r²SCAN+SOC gives TiAu4Zn3 in P4/mmm an average DOS within approximately ±0.4 eV of the Fermi level of 0.456 states/eV per atom.
HSE06 predicts that neutral carbon at an interstitial site in CuMn2Ge2 in Pmma (30-atom simulation cell) has an average DOS within approximately ±0.4 eV of the Fermi level of 0.313 states/eV per atom, a DOS spin polarization near E_F of -12.96 %, a total spin magnetic moment of the cell of 39.12 Bohr magnetons and a maximum atom-resolved spin moment of 3.709 Bohr magnetons.
HSE06 predicts that Mg4Ce2PtCu in Amm2 has an average DOS within approximately ±0.4 eV of the Fermi level of 0.439 states/eV per atom, a DOS spin polarization near E_F of 2.88 % and a maximum atom-resolved spin moment of 1.002 Bohr magnetons.
r²SCAN+SOC predicts that a neutral lanthanum interstitial in La4Ge3 in I-43d (28-atom simulation cell) (remark: doubtful) has an average DOS within approximately ±0.4 eV of the Fermi level of 0.548 states/eV per atom.
r²SCAN+SOC gives neutral antisite arsenic on the nitrogen sublattice (next to 3 Ga and 1 In) in InGa3N2As2 in Pm (32-atom simulation cell) an average DOS within approximately ±0.4 eV of the Fermi level of 0.064 states/eV per atom.
HSE06 gives Ta2CrRu in Fm-3m an average DOS within approximately ±0.4 eV of the Fermi level of 0.179 states/eV per atom.
r²SCAN predicts that In2Sn2BiSb in Pm has an average DOS within approximately ±0.4 eV of the Fermi level of 0.400 states/eV per atom and a mixing enthalpy with respect to P3m1 InSnSb and P3m1 InSnBi of 2.581 meV per atom.
r²SCAN+rVV10 predicts that a neutral nitrogen-site vacancy (site 1 of 2) in Hf4CN3 in P4/mmm (32-atom simulation cell) has an average DOS within approximately ±0.4 eV of the Fermi level of 0.291 states/eV per atom.
HSE06 predicts that BaSrZnAl in R3m has an average DOS within approximately ±0.4 eV of the Fermi level of 0.793 states/eV per atom.
rev-vdW-DF2 gives a lead substitutional on gallium in TiNbMoGa in P4mm (1 in every 8 substituted) an average DOS within approximately ±0.4 eV of the Fermi level of 0.544 states/eV per atom.
PBEsol predicts that a hafnium substitutional on lanthanum in La2Zn3Al6 in P31m (1 in every 6 substituted) has an average DOS within approximately ±0.4 eV of the Fermi level of 0.280 states/eV per atom.
r²SCAN gives a neutral Au vacancy in ScNi2Au in P4/mmm (32-atom cell) (remark: doubtful) an average DOS within approximately ±0.4 eV of the Fermi level of 0.175 states/eV per atom.
OFR2 predicts that an antimony substitutional on germanium in Zr5TaGe4 in P4/m (1 in every 12 substituted) has an average DOS within approximately ±0.4 eV of the Fermi level of 0.615 states/eV per atom.
OFR2 gives a calcium substitutional on strontium in Sr2Ir3CuGa4 in P-4m2 (25% Ca substitution) an average DOS within approximately ±0.4 eV of the Fermi level of 0.460 states/eV per atom.
r²SCAN gives Pt2Cu5Zn in Pbam an average DOS within approximately ±0.4 eV of the Fermi level of 0.239 states/eV per atom.
vdW-DF2 predicts that SnSi3C in R3m has an average DOS within approximately ±0.4 eV of the Fermi level of 0.128 states/eV per atom.
HISS gives a neutral Zn-on-Au antisite (8-fold site) in SrAu4Zn6 in P-6m2 (33-atom cell) an average DOS within approximately ±0.4 eV of the Fermi level of 0.315 states/eV per atom.
HSE06 gives neutral antisite magnesium on the lanthanum sublattice in CaMg6La in P-6m2 (48-atom simulation cell) an average DOS within approximately ±0.4 eV of the Fermi level of 0.563 states/eV per atom.
PBEsol predicts that Cd substituting for Ga in La3Ni4Ga2 in C2/m (1 in 6) has an average DOS within approximately ±0.4 eV of the Fermi level of 0.781 states/eV per atom.
r²SCAN+SOC gives a neutral copper-site vacancy (site 4 of 5) in PtCu5 in Cm (36-atom simulation cell) an average DOS within approximately ±0.4 eV of the Fermi level of 0.386 states/eV per atom.
PBEsol predicts that NiPt7Al4 in Pm has an average DOS within approximately ±0.4 eV of the Fermi level of 0.428 states/eV per atom, a G_VRH of 65.70 GPa, a Young's modulus E in the Hill approximation of 179.5 GPa, an ω_max(Γ) of the simulation cell of 348.0 cm⁻¹, a mixing enthalpy with respect to Pnma Pt2Al and Pnma Ni2Al of -9.764 meV per atom and a Poisson's ratio (Voigt–Reuss–Hill average) of 0.366.
TM predicts that a neutral phosphorus interstitial in Ti5P3 in P6_3/mcm (32-atom simulation cell) has an average DOS within approximately ±0.4 eV of the Fermi level of 0.694 states/eV per atom.
PBEsol predicts that IrCo2Al4 in Cmmm has an average DOS within approximately ±0.4 eV of the Fermi level of 0.477 states/eV per atom, a G_VRH of 94.19 GPa, a Young's modulus E in the Hill approximation of 239.2 GPa, a Poisson's ratio (Voigt–Reuss–Hill average) of 0.270, a longitudinal acoustic velocity (polycrystalline average) of 6.360 km/s and a polycrystalline shear wave velocity of 3.572 km/s.
HSE06+D3(BJ) gives Te substituting for S (site 2 of 3) in PdNb2S6 in C2/m (1 in 18) an average DOS within approximately ±0.4 eV of the Fermi level of 0.081 states/eV per atom.